First-principles data

When a Si dangling bond (backed by three Si, a centre of the Pb family) near the interface of SiO2/Si(001) (0.9 Å into the Si from interface 1, total charge 0, reaction: Si-Cl + H2O → Si-OH + HCl) is calculated with DFT-HSE06 (remark: one path at one site in one model; more than one step, with one saddle converged; not checked against measurements), the energy at the top of the reaction barrier, taking the isolated uncharged passivated site plus H2O in vacuum as zero is 1.65 eV.
We ran HISS on a Si dangling bond (backed by two Si and one Ge, a model of the Pb1 centre) near the interface of SiO2 on Si0.75Ge0.25(001) with the in-plane lattice parameter of the Si0.75Ge0.25 fixed to that of Si (1.0 Å into the Si0.75Ge0.25 from interface 1, total charge 0, reaction: Si-F + H2O → Si-OH + HF) (remark: one path at one site in one model; a higher saddle may be missing; not checked against measurements) and found that its energy at the top of the reaction barrier, taking the isolated uncharged passivated site plus H2O in vacuum as zero is 1.39 eV.